Simulation summary

1. CGe2PbSi3Sn (space group Pm, monoclinic): HSE12s highest zone-centre vibration of the computed cell 902.3 cm⁻¹